Calculations on the etch step CHF3(g) → CHF (on 4 Nb) + 2 F (each on 3 Nb) (CHF3 breaking its C-F bond) on (110)-oriented niobium with a clean surface (surface area of 1.23 nm² per cell) with RPBE//r2SCAN+rVV10 (remark: not checked against measurements) yield an intrinsic activation energy (relative to the adsorbed reactant) of 0.86 eV, a transition state energy with respect to the separated reactants of 1.05 eV, a reverse reaction barrier of 4.84 eV and an effective barrier, defined as the largest rise from any state to a later state of 1.05 eV.

Calculations on the surface reaction COH_ads → CO_ads + H_ads on tetragonal MoSi2(110) terminated by both Mo and Si atoms with optB88-vdW//rev-vdW-DF2 (remark: not checked against measurements) yield a reaction energy for separately adsorbed reactants and products of -0.85 eV.